{"compound": "underdense amorphous InGaZnO₄ of density 5.53 g/cm³", "system": "O atom (neighbours Ga at 1.83 Å (which has 4 O), In at 2.19 Å (6 O), In at 2.21 Å (6 O)), defect-free melt-quenched model 3, after rearrangement to a lower-energy configuration, 1 eV broadening, energies calibrated against the measured peak of ZnO", "method": "LAK with a full core hole on r2SCAN geometries", "remark": "such values missed their lab check; a learned potential made the glass", "O K-edge XANES onset energy at σ = 0.25 Mb [eV]": 531.31, "center of gravity of the O K-edge absorption from 528 to 548 eV [eV]": 538.14, "photon energy of the 1st of 2 absorption maxima at the oxygen K edge [eV]": 533.4, "hν at the 2nd of 2 O K-edge absorption maxima [eV]": 538.7}
{"compound": "amorphous In-Ga-Zn-O (In:Ga:Zn = 3:1:1)", "system": "O atom (neighbours Ga at 1.80 Å (which has 4 O), In at 2.06 Å (4 O), Zn at 2.06 Å (5 O); 3.22 Å from the defect) at an O vacancy (charge 0; the missing O was bonded to 3 In and 1 Ga; nearest metals Ga at 1.6 Å, In at 1.8 Å, In at 2.4 Å, In at 2.7 Å and In at 3.4 Å), convolved with a 1 eV broadening function, energies calibrated on the observed peak of ZnO", "method": "r2SCAN with a full core hole", "remark": "such values missed their lab check; a learned potential made the glass", "O K-edge XANES onset energy at σ = 0.25 Mb [eV]": 531.60, "center of gravity of the O K-edge absorption from 528 to 548 eV [eV]": 538.67, "photon energy of the 1st of 3 absorption maxima at the oxygen K edge [eV]": 535.1, "hν at the 2nd of 3 O K-edge absorption maxima [eV]": 540.4, "photon energy at the 3rd of 3 O K-edge absorption maxima [eV]": 542.7}
{"compound": "a-In-Zn-O (cation ratio In:Zn = 1:3)", "system": "O atom (neighbours Zn at 1.97 Å (which has 4 O), Zn at 2.00 Å (4 O), Zn at 2.02 Å (5 O), In at 2.11 Å (6 O)), quenched sample no. 1, free of defects, convolved with a 1 eV broadening function, energies calibrated on the observed peak of ZnO", "method": "r2SCAN with half a core hole", "remark": "such values missed their lab check; a learned potential made the glass", "O K-edge XANES onset energy at σ = 0.25 Mb [eV]": 531.79, "center of gravity of the O K-edge absorption from 528 to 548 eV [eV]": 538.83, "photon energy of the 1st of 3 absorption maxima at the oxygen K edge [eV]": 535.9, "hν at the 2nd of 3 O K-edge absorption maxima [eV]": 537.9, "photon energy at the 3rd of 3 O K-edge absorption maxima [eV]": 543.9}
{"compound": "amorphous In-Ga-Zn-O (In:Ga:Zn = 1:1:4)", "system": "O atom (neighbours Zn at 1.92 Å (which has 4 O), Zn at 1.97 Å (4 O), Zn at 1.98 Å (4 O), Zn at 1.99 Å (4 O)), quenched sample no. 2, free of defects, convolved with a 1 eV broadening function, energies calibrated on the observed peak of ZnO", "method": "r2SCAN with a full core hole", "remark": "such values missed their lab check; a learned potential made the glass", "O K-edge XANES onset energy at σ = 0.25 Mb [eV]": 532.41, "center of gravity of the O K-edge absorption from 528 to 548 eV [eV]": 538.70, "photon energy of the 1st of 3 absorption maxima at the oxygen K edge [eV]": 535.5, "hν at the 2nd of 3 O K-edge absorption maxima [eV]": 538.8, "photon energy at the 3rd of 3 O K-edge absorption maxima [eV]": 542.7}
{"compound": "a-In-Ga-O (cation ratio In:Ga = 3:1)", "system": "O atom (neighbours Ga at 2.01 Å (which has 5 O), In at 2.18 Å (6 O), In at 2.18 Å (5 O), In at 2.19 Å (6 O); 3.07 Å from the defect) at an O vacancy (charge +2; the missing O was bonded to 3 In and 1 Ga; nearest metals Ga at 1.9 Å, In at 2.3 Å, In at 2.5 Å, In at 2.5 Å and In at 3.4 Å), convolved with a 1 eV broadening function, energies calibrated on the observed peak of ZnO", "method": "LAK with a full core hole on r2SCAN geometries", "remark": "such values missed their lab check; a learned potential made the glass; includes a lasting rearrangement of the glass", "O K-edge XANES onset energy at σ = 0.25 Mb [eV]": 531.95, "center of gravity of the O K-edge absorption from 528 to 548 eV [eV]": 538.51, "photon energy of the 1st of 2 absorption maxima at the oxygen K edge [eV]": 533.9, "hν at the 2nd of 2 O K-edge absorption maxima [eV]": 538.6}
{"compound": "amorphous In-Ga-Zn oxide (In:Ga:Zn = 2:1:1)", "system": "O atom (neighbours In at 2.17 Å (which has 6 O), In at 2.18 Å (5 O), In at 2.19 Å (5 O), In at 2.24 Å (6 O)), defect-free, quenched sample 3, 1 eV broadening, energy scale calibrated to ZnO's measured peak", "method": "r2SCAN with a full core hole", "remark": "such values missed their lab check; a learned potential made the glass", "O K-edge XANES onset energy at σ = 0.25 Mb [eV]": 531.61, "center of gravity of the O K-edge absorption from 528 to 548 eV [eV]": 538.26, "photon energy of the 1st of 5 absorption maxima at the oxygen K edge [eV]": 533.3, "hν at the 2nd of 5 O K-edge absorption maxima [eV]": 535.2, "photon energy at the 3rd of 5 O K-edge absorption maxima [eV]": 538.2, "location of the 4th of 5 maxima in the O K-edge absorption cross-section [eV]": 543.3}
{"compound": "amorphous In2O3", "system": "O atom (neighbours In at 2.12 Å (which has 6 O), In at 2.12 Å (6 O), In at 2.13 Å (6 O)), defect-free, quenched sample 4, 1 eV broadening, energy scale calibrated to ZnO's measured peak", "method": "r2SCAN with half a core hole", "remark": "such values missed their lab check; a learned potential made the glass", "O K-edge XANES onset energy at σ = 0.25 Mb [eV]": 530.93, "center of gravity of the O K-edge absorption from 528 to 548 eV [eV]": 537.94, "photon energy of the 1st of 3 absorption maxima at the oxygen K edge [eV]": 533.4, "hν at the 2nd of 3 O K-edge absorption maxima [eV]": 536.1, "photon energy at the 3rd of 3 O K-edge absorption maxima [eV]": 539.3}
{"compound": "amorphous In-Ga-Zn-O (In:Ga:Zn = 5:1:6)", "system": "O atom (of a hydroxyl; neighbours Zn at 2.12 Å (which has 4 O), Zn at 2.18 Å (4 O), In at 2.22 Å (5 O); H at 0.972 Å; 0.97 Å from the defect) at interstitial H (charge +1; as a hydroxyl; nearest metals Zn at 2.5 Å, Zn at 2.6 Å, In at 2.7 Å, In at 3.0 Å and Zn at 3.3 Å), convolved with a 1 eV broadening function, energies calibrated on the observed peak of ZnO", "method": "LAK with a full core hole on r2SCAN geometries", "remark": "such values missed their lab check; a learned potential made the glass", "O K-edge XANES onset energy at σ = 0.25 Mb [eV]": 533.28, "center of gravity of the O K-edge absorption from 528 to 548 eV [eV]": 539.09, "photon energy of the 1st of 2 absorption maxima at the oxygen K edge [eV]": 535.1, "hν at the 2nd of 2 O K-edge absorption maxima [eV]": 539.5}
{"compound": "amorphous In-Ga-Zn-O (In:Ga:Zn = 1:2:1)", "system": "O atom (neighbours Ga at 1.77 Å (which has 4 O), Zn at 2.01 Å (5 O), In at 2.06 Å (6 O)), quenched sample no. 4, free of defects, convolved with a 1 eV broadening function, energies calibrated on the observed peak of ZnO", "method": "r2SCAN with half a core hole", "remark": "such values missed their lab check; a learned potential made the glass", "O K-edge XANES onset energy at σ = 0.25 Mb [eV]": 532.24, "center of gravity of the O K-edge absorption from 528 to 548 eV [eV]": 538.95, "photon energy of the 1st of 4 absorption maxima at the oxygen K edge [eV]": 535.0, "hν at the 2nd of 4 O K-edge absorption maxima [eV]": 539.2, "photon energy at the 3rd of 4 O K-edge absorption maxima [eV]": 542.3, "location of the 4th of 4 maxima in the O K-edge absorption cross-section [eV]": 544.9}
{"compound": "amorphous In-Ga-Zn-O (In:Ga:Zn = 10:1:1)", "system": "O atom (neighbours Zn at 1.93 Å (which has 4 O), In at 2.05 Å (5 O), In at 2.08 Å (6 O)), quenched sample no. 1, free of defects, convolved with a 1 eV broadening function, energies calibrated on the observed peak of ZnO", "method": "r2SCAN with a full core hole", "remark": "such values missed their lab check; a learned potential made the glass", "O K-edge XANES onset energy at σ = 0.25 Mb [eV]": 531.33, "center of gravity of the O K-edge absorption from 528 to 548 eV [eV]": 538.19, "photon energy of the 1st of 3 absorption maxima at the oxygen K edge [eV]": 532.9, "hν at the 2nd of 3 O K-edge absorption maxima [eV]": 536.3, "photon energy at the 3rd of 3 O K-edge absorption maxima [eV]": 538.3}
{"compound": "amorphous In-Ga-Zn oxide (In:Ga:Zn = 4:1:1)", "system": "O atom (of a hydroxyl; neighbours In at 2.07 Å (which has 5 O), In at 2.16 Å (6 O); H at 0.999 Å; 1.0 Å from the defect) at interstitial H (charge +1; as a hydroxyl; nearest metals In at 2.7 Å, In at 2.8 Å, In at 2.9 Å, In at 3.0 Å and In at 3.1 Å), 1 eV broadening, energy scale calibrated to ZnO's measured peak", "method": "LAK with a full core hole on r2SCAN geometries", "remark": "such values missed their lab check; a learned potential made the glass; includes a lasting rearrangement of the glass", "O K-edge XANES onset energy at σ = 0.25 Mb [eV]": 533.30, "center of gravity of the O K-edge absorption from 528 to 548 eV [eV]": 539.34, "photon energy of the 1st of 2 absorption maxima at the oxygen K edge [eV]": 534.9, "hν at the 2nd of 2 O K-edge absorption maxima [eV]": 539.8}
{"compound": "a-Ga₂O₃", "system": "O atom (neighbours Ga at 1.85 Å (which has 4 O), Ga at 1.85 Å (5 O), Ga at 2.08 Å (6 O)), quenched sample no. 1, free of defects, convolved with a 1 eV broadening function, energies calibrated on the observed peak of ZnO", "method": "r2SCAN with a full core hole", "remark": "such values missed their lab check; a learned potential made the glass", "O K-edge XANES onset energy at σ = 0.25 Mb [eV]": 532.54, "center of gravity of the O K-edge absorption from 528 to 548 eV [eV]": 538.73, "photon energy of the 1st of 4 absorption maxima at the oxygen K edge [eV]": 534.9, "hν at the 2nd of 4 O K-edge absorption maxima [eV]": 538.9, "photon energy at the 3rd of 4 O K-edge absorption maxima [eV]": 540.7, "location of the 4th of 4 maxima in the O K-edge absorption cross-section [eV]": 544.8}
{"compound": "amorphous In-Ga-Zn-O (In:Ga:Zn = 2:1:2)", "system": "mean spectrum of 32 random O atoms, defects: none, broadening: 1 eV, energy calibration: ZnO peak (expt.)", "method": "LAK with a full core hole on r2SCAN geometries", "remark": "such values missed their lab check; a learned potential made the glass", "O K-edge XANES onset energy at σ = 0.25 Mb [eV]": 531.76, "center of gravity of the O K-edge absorption from 528 to 548 eV [eV]": 538.45, "E_peak of the O K-edge absorption (single peak) [eV]": 534.4}
{"compound": "amorphous In-Ga-Zn oxide (In:Ga:Zn = 1:3:2)", "system": "O atom (neighbours Ga at 1.93 Å (which has 4 O), Zn at 1.99 Å (4 O), Zn at 2.01 Å (4 O), In at 2.32 Å (5 O)), defect-free, quenched sample 1, 1 eV broadening, energy scale calibrated to ZnO's measured peak", "method": "r2SCAN with half a core hole", "remark": "such values missed their lab check; a learned potential made the glass", "O K-edge XANES onset energy at σ = 0.25 Mb [eV]": 532.26, "center of gravity of the O K-edge absorption from 528 to 548 eV [eV]": 538.65, "photon energy of the 1st of 3 absorption maxima at the oxygen K edge [eV]": 535.3, "hν at the 2nd of 3 O K-edge absorption maxima [eV]": 540.2, "photon energy at the 3rd of 3 O K-edge absorption maxima [eV]": 545.5}
{"compound": "amorphous In-Ga-Zn-O (In:Ga:Zn = 4:2:3)", "system": "O atom (neighbours Ga at 1.84 Å (which has 4 O), Ga at 1.84 Å (4 O), Zn at 1.99 Å (4 O)), quenched sample no. 3, free of defects, convolved with a 1 eV broadening function, energies calibrated on the observed peak of ZnO", "method": "LAK with a full core hole on r2SCAN geometries", "remark": "such values missed their lab check; a learned potential made the glass", "O K-edge XANES onset energy at σ = 0.25 Mb [eV]": 532.72, "center of gravity of the O K-edge absorption from 528 to 548 eV [eV]": 538.58, "photon energy of the 1st of 2 absorption maxima at the oxygen K edge [eV]": 536.0, "hν at the 2nd of 2 O K-edge absorption maxima [eV]": 543.5}
{"compound": "amorphous In-Zn oxide (In:Zn = 1:1)", "system": "O atom (neighbours Zn at 1.93 Å (which has 4 O), Zn at 1.96 Å (4 O), Zn at 2.01 Å (4 O), In at 2.22 Å (6 O)), defect-free, quenched sample 3, 1 eV broadening, energy scale calibrated to ZnO's measured peak", "method": "LAK with a full core hole on r2SCAN geometries", "remark": "such values missed their lab check; a learned potential made the glass", "O K-edge XANES onset energy at σ = 0.25 Mb [eV]": 532.09, "center of gravity of the O K-edge absorption from 528 to 548 eV [eV]": 538.39, "photon energy of the 1st of 2 absorption maxima at the oxygen K edge [eV]": 534.3, "hν at the 2nd of 2 O K-edge absorption maxima [eV]": 537.4}
{"compound": "amorphous In-Ga-Zn-O (In:Ga:Zn = 5:1:3)", "system": "O atom (neighbours Ga at 1.80 Å (which has 4 O), In at 2.15 Å (6 O), In at 2.19 Å (6 O)), quenched sample no. 1, free of defects, convolved with a 1 eV broadening function, energies calibrated on the observed peak of ZnO", "method": "r2SCAN with half a core hole", "remark": "such values missed their lab check; a learned potential made the glass", "O K-edge XANES onset energy at σ = 0.25 Mb [eV]": 532.16, "center of gravity of the O K-edge absorption from 528 to 548 eV [eV]": 538.39, "photon energy of the 1st of 2 absorption maxima at the oxygen K edge [eV]": 534.4, "hν at the 2nd of 2 O K-edge absorption maxima [eV]": 539.0}